Computed values

[Stillinger-Weber (force field)] zinc-blende ZnS (F-43m), -1.5% biaxial strain in the (001) plane: energy relative to the unstrained cell = 2.750 meV/atom, mean in-plane stress, positive in tension = -1.600 GPa
[PET-OMat-S (machine-learned potential)] YFe4Al8 (I4/mmm, tetragonal), +1.6% biaxial strain in the (001) plane: energy relative to the unstrained cell = 6.919 meV/atom, mean in-plane stress, positive in tension = 4.584 GPa